Computed values

formula & space group & functional & result \\
\hline
TmCuW$_{2}$O$_{8}$ & P2/c, monoclinic & HSE06 & formation energy from the elements -2.30 eV/atom \\
BeZnGeSiAs$_{4}$ & I-4, tetragonal & HSE06 & theoretical direct band gap 1.74 eV; theoretical E$_{g}$ (with SOC) 1.31 eV; ρ$_{calc}$ 4.76 g/cm³; energy relative to the most stable decomposition products 10 meV atom⁻¹ \\